* LaIr4Zn [P-6m2, hexagonal]: DFT (r2SCAN) elastic constant (C11) 319 GPa, elastic constant (C12) 161 GPa, elastic constant (C13) 135 GPa, elastic constant (C33) 413 GPa, elastic constant (C44) 79.0 GPa
* C9H10AsNO4 [P-1]: r2SCAN+rVV10 elastic constant (C44) 12.7 GPa, elastic constant (C55) 10.4 GPa, elastic constant (C66) 10.0 GPa, elastic constant (C14) 4.6 GPa, elastic constant (C15) -1.6 GPa, elastic constant (C16) 4.2 GPa
* Pd3Ag2Zn [Cmmm, orthorhombic]: DFT (r2SCAN) elastic constant (C44) 80.0 GPa, elastic constant (C55) 82.1 GPa, elastic constant (C66) 17.6 GPa
* NbW3Te6Se2 [Pmm2, orthorhombic]: r2SCAN+rVV10 elastic constant (C44) 16.0 GPa, elastic constant (C55) 55.7 GPa, elastic constant (C66) 17.0 GPa